DFT results

According to rev-vdW-DF2, the band of the rock of CH3 bonded to Mo (the higher in wavenumber of 2 such; one mode per cell) at the reacting site after the step O-MoCl4* + AlMe3 → O-MoMeCl3* + AlMe2Cl (earlier: MoCl5 binds at O-H and loses Cl as HCl) on α-cristobalite SiO2(101) with a single-silanol density of 4.9 nm⁻² (1.6 nm² cell) (remark: not checked against measurements; the product may have lower forms) has an IR intensity per cell from the dynamic dipole normal to the surface of 0.1 km/mol.